Calculated properties

Formula & Space group & Theory & Result \\
\hline
PrOsH5 & Cmcm & r²SCAN & electron mass parallel to the c-axis 0.31 m₀; electron effective mass along b 1.8 m₀; conduction-band effective mass along a 4.4 m₀ \\
C18H14Br4N2O6 & P-1 & r²SCAN+rVV10 & conduction-band effective mass at 5° from the a axis 29 m₀; electron effective mass along a direction 6° from [001] 42 m₀ \\
Ac3NpO7 & Cmcm & r²SCAN & electron mass parallel to the c-axis 7.3 m₀; electron effective mass along b 15 m₀; conduction-band effective mass along a 34 m₀ \\
Li3TmBi2Se6 & C2/m & r²SCAN & conduction-band effective mass at 3° from the a axis 0.30 m₀; electron effective mass along b 0.31 m₀; electron effective mass at 3° from c* 3.5 m₀ \\